DFT results

When a pair made of interstitial H and a substitutional Si impurity at the La site in A-type lanthanum sesquioxide (Cs-symmetric defect, net charge 0) is calculated with HSE06 at r2SCAN's lattice, the mean distance from H to 3 La neighbours (for the defect's H, 70-site cell, one k-point) is 2.490 Å and the mean distance from Si to 4 O neighbours (for the defect's Si, 70-site cell, one k-point) is 1.649 Å.